DFT results

Calculations on the gas-phase insertion TS for NiCl2 + SiF2 → Ni(SiClF2)Cl (triplet PES, step 2/2) with ωB97X-D3(BJ) yield a r(Ni–Cl) of the scissile bond of 2.91 angstrom, a Ni–Cl Mayer BO (bond cleaved in the reaction) of 0.17, a r_Ni–Si (bond formed during the reaction) of 2.27 angstrom, a MBO(Ni–Si) for the bond formed during the reaction of 0.94, a r_Si–Cl (bond formed during the reaction) of 2.09 angstrom and a MBO(Si–Cl) for the bond formed during the reaction of 1.05.
Calculations on the encounter complex of the gas-phase protolysis NiCl2 + CH3CH(CH3)OH → Ni(CH3CH(CH3)O)Cl + HCl (total spin 1) with ωB97X-D3(BJ) yield a r(Ni–Cl) of the scissile bond of 2.14 angstrom, a Ni–Cl Mayer BO (bond cleaved in the reaction) of 0.96, a r(H–O) of the scissile bond of 0.97 angstrom, a H–O Mayer BO (bond cleaved in the reaction) of 0.94, a r_Ni–O (bond formed during the reaction) of 2.01 angstrom and a MBO(Ni–O) for the bond formed during the reaction of 0.37.
Calculations on the reactant complex of the gas-phase protolysis Ni(tmeda)Cl2 + HN(CH3)2 → Ni(N(CH3)2)(tmeda)Cl + HCl (triplet; tmeda: tetramethylethylenediamine) with ωB97X-V yield a r(Ni–Cl) of the scissile bond of 2.32 angstrom, a Ni–Cl Mayer BO (bond cleaved in the reaction) of 0.67, a r(H–N) of the scissile bond of 1.02 angstrom, a H–N Mayer BO (bond cleaved in the reaction) of 0.94, a r_Ni–N (bond formed during the reaction) of 2.16 angstrom and a MBO(Ni–N) for the bond formed during the reaction of 0.40.
Calculations on the gas-phase ligand exchange NiH(tmeda)Cl + SiH4 → NiH2(tmeda) + SiH3Cl (tmeda: tetramethylethylenediamine) with ωB97X-D3(BJ) (remark: a ground state's spin is unsure) yield an internuclear separation of the reacting Ni–Cl bond in the first reactant of 2.23 angstrom, a BO_Mayer(Ni–Cl) of the reacting bond in reactant 1 of 0.76 and a Hirshfeld stockholder charge of the first reactant's nickel atom of 0.18 e.